First-principles data

Crystal & Symmetry & Method & Shear elastic modulus [GPa] & Young's modulus E [GPa] \\
\hline
Se2Sr3Te & Immm & r2SCAN+rVV10 & 28 & 68 \\
Nb3Ni4P4S4 & R3m & DFT-r2SCAN & 22 & 57 \\
BaO3Ta & Pm-3m & DFT-r2SCAN & 101 & 258 \\
Ag3In9Ni5Sn2Zn & P3m1 & DFT-r2SCAN & 39 & 103 \\
LiSr2IrO6 & I4/m & DFT-r2SCAN & 37 & 98 \\
Sr3Ag2As3 & C2/c & DFT-r2SCAN & 27 & 69 \\
CdHg2MgSe4 & I-42m & r2SCAN+rVV10 & 14 & 38 \\
C7Y4 & P21/c & DFT-r2SCAN & 68 & 172 \\